Computed values

r²SCAN run on molybdenum (111) surface (bcc) with one chemisorbed or physisorbed chlorine atom per cell, 155 Å² surface cell finished: mean Mo–Cl bond distance across the interface between added atoms and substrate = 2.53 Å